First-principles data

According to DFT-HSE06, GaCrVC (P3m1, trigonal) (ordered, space group P3m1, 33% unlike pairs) has a mean density of states in a window of roughly ±0.4 eV centred on EF of 0.424 states/eV per atom.
At the r2SCAN+rVV10 level, Pb5Si8C (R3m) (on the lattice of Sn5Si8C) shows a mean density of states in a window of roughly ±0.4 eV centred on EF of 0.265 states/eV per atom.